Calculated properties

Zn and Ti co-doped wurtzite AlN (8.33% and 8.33% of cation sites, respectively), (0001)-oriented film at +1% biaxial strain, single Al40Zn4Ti4N48 special quasirandom structure, lowest unconstrained polarization-switching path found for 48 formula units
functional: PBEsol
remark: not checked against measurements
switching barrier Eb: 74.7 meV per formula unit

beryllium selenide (F-43m, No. 216), cleavage along the (111) plane, cut with steps, periodic cell with sides 7.31 and 7.31 Å and included angle 60°
functional: PBEsol on rescaled r2SCAN geometries
remark: not checked against measurements; may depend on the slab's thickness
relaxed work of separation W_sep for the lowest-energy structure found with r2SCAN (both surfaces combined): 1.647 J m-2

amorphous In-Ga-Zn oxide (In:Ga:Zn = 2:1:3), O atom (neighbours Zn at 1.98 Å (which has 4 O), In at 2.05 Å (4 O), In at 2.22 Å (6 O); 2.28 Å from the defect) at an O vacancy (charge +2; the missing O was bonded to 3 In and 1 Zn; nearest metals Zn at 2.1 Å, In at 2.2 Å, In at 2.4 Å, In at 2.6 Å and In at 3.5 Å)
functional: LAK ΔSCF on r2SCAN geometries
remark: not checked against measurements; a learned potential made the glass; includes a lasting rearrangement of the glass; without the cell's charged background, about 0.2 eV higher per unit of positive charge
O 1s core-level shift (CLS) from the mean O binding energy in the pristine film: 0.43 eV

gas-phase ligand exchange Ni(CH2CHCH2)Cp + Al(C2H5)3 → Ni(C2H5)Cp + Al(CH2CHCH2)(C2H5)2
functional: r2SCAN-D4//ωB97X-D3(BJ)
remark: not checked against measurements; spin-contaminated
enthalpy of the singlet transition state for step 2 of 2 relative to the separated reactants at 298 K: 88.7 kJ/mol

lead at the coincidence-lattice interface of copper (111) with the nitrogen-terminated (111) face of TiN, interfacial solute density of one atom per 0.66 nm², 4:3 surface cells in coincidence at 30°, TiN side strained by -2.4% and -2.4%
functional: r²SCAN
remark: this method missed its lab check; an idealized interface, with no sites tried inside the TiN
solute-induced change in the work of separation per solute atom in the Rice-Wang model, solute on the TiN side after fracture (negative = embrittling): -3.73 eV
solute-induced change in the work of separation per unit area, with the solute left on the TiN fracture surface: -0.90 J m-2

a-InGaZnO4 (cooling rate 3 K/ps), In atom (bonded to 6 O; 3.42 Å from the defect) at an O vacancy with one H 2.2 Å away (charge -1; as H on metal; the missing O was bonded to 2 Ga and 1 Zn; the metals nearest to the vacant site are Ga at 1.6 Å, Ga at 1.6 Å, Zn at 2.1 Å, Ga at 3.2 Å and Zn at 3.4 Å)
functional: HSE06 on r2SCAN geometries
remark: such values missed their lab check, which had only other elements; a learned potential made the glass; metals trap two of the electrons, and in HSE06 such forms are almost never as stable as charge +1
C_Q(¹¹⁵In): -112 MHz

Ta2AlC (P6_3/mmc, No. 194), interstitial nitrogen diffusion
functional: PBEsol on rescaled r2SCAN geometries
remark: not checked against measurements
classical energy barrier to three-dimensional migration (no ZPE): 6.22 eV
migration energy Em for three-dimensional diffusion including r2SCAN ZPE: 6.21 eV

reaction Al(dmap)(CH3)2* → Al(CH3)2* + dmap* on Al/Cu-terminated θ-CuAl2(101), dmap: 1-dimethylamino-2-propoxide
functional: harmonic transition-state theory on RPBE//rev-vdW-DF2
remark: DFT didn't follow the whole path
log10 of the forward rate constant in s⁻¹ at 200 °C: 3.2
log10 of the forward rate constant in s⁻¹ at 300 °C: 4.8
log10 of the forward rate constant in s⁻¹ at 400 °C: 6.0
log10 of the reverse rate constant in s⁻¹ at 300 °C, per site at unit coverages: 6.0
log10 of the reaction probability per gas-surface collision at 300 °C: -12.1

gaseous SbCl2(NEtMe)⁺, doublet, cation of: dichloro(ethylmethylamido)antimony
functional: ωB97X-D3(BJ)
remark: the ion is at best metastable
most positive spin population of an individual chlorine atom from Hirshfeld analysis: 0.04
Hirshfeld ρ_spin(NEtMe): 0.96

Ir_i in amorphous TiSi2O6, for q = 0, averaged over cells with only the lowest-energy site of each counted
functional: PBEsol on r2SCAN geometries
remark: not checked against measurements; a learned potential made the glass; the glass settled further in some cells
E_sol vs. bulk Ir: 3.71 eV
solution energy (atomic Ir reference): -4.67 eV

purple plague (Fm-3m, No. 225), freestanding 1.04-nm-thick (111)-oriented thin film, slab of 9 atomic planes cleaved to leave Al 0.87 Å above the underlying Au plane on each face, conduction along [1-21] at 300 K
functional: r²SCAN
remark: not checked against measurements
G_ball/W: 9.38 G₀/nm
specific ballistic conductance Gb/A: 0.699 ×10¹⁵ S/m²
ballistic conductance per unit area normalised by its bulk value: 0.945
CRTA conductivity divided by the bulk value at identical τ: 0.653

tetragonal (P42/nmc) HfO2 with S on 3.12% of the anion sites, stress-free, Hf32O62S2 cell
functional: r²SCAN
remark: the same calculation in r2SCAN+rVV10 missed its lab check; the tetragonal cell is distorted, and is tetragonal only on average
total energy relative to the ferroelectric orthorhombic phase (Pca21): 55.7 meV per formula unit

interstitial O near the interface of amorphous La2O3 on amorphous SiO2, 2.7 Å into the amorphous La2O3 from interface 1, bonded to 2 La + 1 O at charge 0, bonded to 3 La + 1 Si at charge -2
functional: TASK
remark: one site in one model; shallow levels aren't counted; includes a wider rearrangement of the stack; the defect moves or rebonds away from this site
q(EF = E_VBM), a-La2O3: 0.00 e
most stable charge state when EF lies at the CBM of a-La2O3: -2 e

reaction [Y(C4H5O6)(H2O)6]²⁺ ⇌ [Y(C4H4O6)(H2O)5]⁺ + H2O + H⁺ in aqueous solution, ligand, in any protonation state: L-tartrate
functional: ωB97M-V/SMD//B3LYP-D4 with 12 explicit outer waters
remark: this method missed its lab check; the method's mean absolute error on like measurements is 1.6 log units
−log₁₀ Ka (T = 25 °C): -0.5
ΔrG° at 25 °C: -2.9 kJ/mol

aluminum nitride, magnesium–zinc defect pair (Mg_Al–Zn_Al), charge -1, spin 1/2, about Cs symmetry, nucleus: Al with 4 N at 1.85 to 1.91 Å, 2.97 Å from the atom with the most spin
functional: HSE06
remark: the isotropic part lacks core polarization
smallest-magnitude principal value of the ²⁷Al hyperfine tensor: 2.79 MHz
aluminum-27 A-tensor principal value ranked second by magnitude: 2.86 MHz
largest-magnitude principal value of the ²⁷Al hyperfine tensor: 3.90 MHz

Ag (Fm-3m), Sn migration by the vacancy mechanism, path: the lowest for long-range travel, on Ag's site, paired with a vacancy of Ag
functional: r²SCAN
activation barrier for hopping: 0.66 eV

Ge(110), with one H on each top Ge atom, etch step Cl2(g) → Cl (on a further Ge) + Cl (on the site's own Ge and its neighbour Ge), with the surface's Ge-Ge and Ge-Ge parted (the first reaction of Cl2 near the Ge-Ge back bond of (*Ge)(*GeH)2GeCl), 1.36 nm² cell
functional: transition-state theory on r2SCAN+rVV10
remark: this method missed its lab check on barriers; another bond may react more easily
log10 r (r in s⁻¹ per free site) from the gas phase at 1 Torr, 25 °C: -3.4
log10 r (r in s⁻¹ per free site) from the gas phase at 1 Torr, 250 °C: -0.8
log10 r (r in s⁻¹ per free site) from the gas phase at 1 Torr, 600 °C: 0.8
log10 of the first-order rate constant in s⁻¹ for reaction of the adsorbed reactant at 25 °C: 2.4
log10 of the first-order rate constant in s⁻¹ for reaction of the adsorbed reactant at 250 °C: 6.7
log10 of the first-order rate constant in s⁻¹ for reaction of the adsorbed reactant at 600 °C: 9.0

hexagonal La2O3 (P-3m1), Ni on La's site, net spin 6 μB at charge +3 and 5 μB at charge +2
functional: HISS
remark: the same atoms are lower as another defect; the spin is unsure; such values missed their lab check
Eem for electron capture at q = +3 (vertical, if radiative): 3.65 eV

Mo_i in amorphous ZrO2, q = +4 e, Fermi level in mid-gap, arithmetic mean over the global-minimum sites of the cells
functional: r2SCAN+rVV10 on r2SCAN geometries
remark: not checked against measurements; a learned potential made the glass
E_sol vs. bulk Mo: -0.82 eV
solution energy (atomic Mo reference): -6.81 eV

GeS2 (amorphous), one CO molecule, at one cell's bottleneck, in a ring of 8 Ge and 8 S atoms, centred 2.48 Å from the nearest atom of the undisturbed glass, closest contact O to S 2.95 Å
functional: rev-vdW-DF2 on r2SCAN+rVV10 geometries
remark: not checked against measurements; a learned potential made the glass
permeation activation energy EP (maximum along the most favorable pathway through the glass, measured from the free gas): 0.47 eV
overall diffusion barrier along the optimal minimum-energy path (MEP) through the glass, referenced to the lowest-energy site: 0.72 eV

In-Ga-Zn oxide (amorphous, 3:2:1 metal atomic ratio), In atom (bonded to 5 O at 2.05 to 2.24 Å), non-defective cell, melt-quench realization 4
functional: LAK on r2SCAN geometries
remark: such values missed their lab check, which had only other elements; a learned potential made the glass
C_Q(¹¹⁵In): 274 MHz

cubic BN (F-43m) doped with O on 6.25% of the N sites (5.3×10²¹ cm⁻³), non-SOC calculation, ordered array of neutral impurities, host at its undoped r2SCAN lattice constants
functional: HSE06 on r2SCAN geometries
remark: not checked against measurements
band-unfolding weight on the Fermi surface: 66 %
proportion of the band's wavefunction weight on O sites at E = EF: 9.5 %
host band weight on the substitution site before doping (at the Fermi surface): 2.2 %

the aqueous cleavage of the Si-N bond of Si(NH2)3-N(SiH3)2 (a cluster model of silicon nitride) by NH2O⁻, 3 further explicit waters, etchant at 1 mol/L, associative path
functional: r2SCAN-D4/SMD//B3LYP-D4
remark: this method missed its lab check
Gibbs free energy of the product complex relative to the separated reactants at 25 °C: -20.7 kJ/mol

extra F atom at an interstitial site near the amorphous Al2O3/amorphous InGaZn4O7 interface, 0.3 Å inward from interface 1 in amorphous Al2O3, bonded to 2 Al at q = +3 and to 1 Al + 1 Zn at q = -1
functional: HISS
remark: one site in one model; a metastable level in HSE06; includes a wider rearrangement of the stack; involves a charge at which the stack's own anions bond to each other; the defect moves or rebonds away from this site; not converged with the cell's size; its depth differs with its charge; the same calculation in HSE06 missed its lab check
E(+3/0) − EV, with EV of amorphous InGaZn4O7: 1.41 eV

H diffusion along the Ir(111)/β-Si3N4(0001) coincidence interface, 25:3 supercell match, relative rotation 30°, with the strain (3.2% and 3.2%) applied to Si3N4
functional: r²SCAN
remark: this method missed its lab check; an idealized interface
energy of substitutional H above the most favourable H configuration there: 1.24 eV

alpha-quartz silica, sulfur–zirconium defect pair (S_O–Zr_Si), most stable geometry for each charge state
functional: r²SCAN
remark: depends on the cell's size; not checked against measurements
rate of change with pressure of ET − EV for the (+2/+1) level: 41 meV/GPa
d[EC − ε(+2/+1)]/dP: 52 meV/GPa

fluorinated monoclinic ZrO2(-111), with 18.0 F per nm², ligand transfer F* + SnCl4 → Cl* + SnFCl3, which hands Cl to a top Zr atom (originally bonded to 5 F and 3 O), 1.33 nm² cell
functional: rev-vdW-DF2//r2SCAN+rVV10
remark: not checked against measurements; the ligand ends on another atom; the starting site has a lower form; the surface is metastable, as it has a lower form
energy change of reaction, separated reactants to products after desorption: 0.65 eV
E_des of the gaseous product: 0.31 eV

one Y atom on free-standing monolayer InSe with one Se vacancy in the upper face, where it lands from below
functional: r2SCAN+rVV10
remark: this method missed its lab check
z − z_mid, with z_mid the mid-plane of the sheet: -4.12 Å

cyclo[C(CH2CH3)CH2CH2CHCH]/Ni2Al3(10-11) adsorption system (Al-terminated surface)
functional: r2SCAN+rVV10//rev-vdW-DF2
remark: the same calculation in rev-vdW-DF2 missed its lab check
formation energy (reference species: CH4(g), H2(g)): 5.47 eV

Br/Si(100)-(2×1) (two Br per dimer, one on each atom), one impact of a neutral 5 eV F atom, θ = 0°, impact point 0.1 Å from the uppermost Si atom, impact parameter 0.77 Å to an Br at +2.1 Å and 0.10 Å to an Si at 0 Å relative to the top, Ts = 0 K, depth positive below the highest host atom, negative above
functional: r2SCAN molecular dynamics
remark: one trajectory, not a mean
nearest-neighbor distance of the projectile at t = 1.2 fs: 3.40 Å
nearest-neighbor distance of the projectile at t = 9.7 fs: 2.79 Å
nearest-neighbor distance of the projectile at t = 18 fs: 2.20 Å
nearest-neighbor distance of the projectile at t = 26.5 fs: 1.64 Å
nearest-neighbor distance of the projectile at t = 31.2 fs: 1.49 Å
nearest-neighbor distance of the projectile at t = 40.4 fs: 1.85 Å

SrO-terminated tetragonal SrTiO3(001), initially bare, with 5.0 O per nm² each replaced by 2 Br, 1.21 nm² surface cell
functional: r2SCAN+rVV10
remark: a rebuilt layer, which a real surface needn't reach
mean Bader charge (added Br bonded to 3 Sr and 1 Ti, with at least one of those over 0.6 Å above it): -0.76 e
mean Br-Ti bond length (added Br bonded to 3 Sr and 1 Ti, with at least one of those over 0.6 Å above it): 2.882 Å
mean Br-Sr bond length (added Br bonded to 3 Sr and 1 Ti, with at least one of those over 0.6 Å above it): 3.067 Å

gaseous IrOBr3, name: tribromooxoiridium
functional: G0W0@ωB97X-D3(BJ)//ωB97X-D3(BJ)
remark: not checked against measurements
BE of occupied level 7 (levels counted from the highest, degeneracies grouped): 14.0 eV
BE of occupied level 8 (levels counted from the highest, degeneracies grouped): 15.6 eV
BE of occupied level 9 (levels counted from the highest, degeneracies grouped): 16.0 eV
BE of occupied level 10 (levels counted from the highest, degeneracies grouped): 24.6 eV
BE of occupied level 11 (levels counted from the highest, degeneracies grouped): 30.3 eV